Formula  Space group  Functional  Computed band gap [eV]
NaMgVO₄  Cmcm, orthorhombic  rev-vdW-DF2  3.59